Computed values

Within r²SCAN, Rh₂InGa (space group P4/mmm, tetragonal) is found to have a theoretical E_gap of 0.0 eV.
Within HSE06, Be8BCl3F16 (space group Pmm2) is found to have a theoretical smallest valence-to-conduction band separation at the same k-point of 6.39 eV.
CaCuSe4O10 (space group P-1) was studied in r2SCAN+U+rVV10, where its theoretical smallest valence-to-conduction band separation at the same k-point equals 2.13 eV.
Within r²SCAN, W35C37 (space group P3m1) is found to have a net magnetic moment μ of 0.0 μ_B/atom.